Calculations on MnCoNi6 [P4/mmm] (+3% equibiaxial strain in (001)) with GGA-PBE yield a strain normal to the (001) plane of -3.367 %.
With GGA-PBEsol, we obtain for CaScGa8 [C2/m] (remark: doubtful) a density of states within about 0.2 eV of the Fermi level of 0.408 states/eV per atom.
With r2SCAN+SOC, we obtain for ordered Ge0.2Si0.8 [C2/m] a shear modulus (Hill average) of 66.53 GPa, a Young's modulus (Hill average) of 160.8 GPa, a Poisson's ratio (Hill average) of 0.209, a Vickers hardness (empirical estimate) of 10.05 GPa and a longitudinal speed of sound in a polycrystal of 7.789 km/s. As measured, Ge0.2Si0.8 (alloy, Fd-3m) has a Young's modulus of 141 GPa (polycrystal, n-type, spark plasma sintered, nanoindentation), a Poisson's ratio of 0.235 (polycrystal, n-type, ball milled and hot pressed) and a nanoindentation hardness of 13.7 GPa (polycrystal, n-type, spark plasma sintered).
Calculations on Sr2TiNbO6 [P4/mmm] with SevenNet-l3i5 (machine-learned potential) yield a lowest optical phonon at the zone centre (negative if imaginary) of 74.80 cm⁻¹.
With HSE06@PBE, we obtain for ordered InGa0.5Al0.5O3 [R3] (pressurized to 4 GPa) a calculated band gap of 3.9 eV.
Calculations on Li6Eu6As17 [I-43m] with PBE+U yield a net moment of 1.4 μB/atom.
Calculations on ZrTa3Si4 [Pmm2] with r²SCAN yield a density of states within about 0.2 eV of the Fermi level of 0.389 states/eV per atom.
With DFT-LDA, we obtain for TaRhCo2 [P4/mmm] a lowest optical phonon at the zone centre (negative if imaginary) of 137.7 cm⁻¹.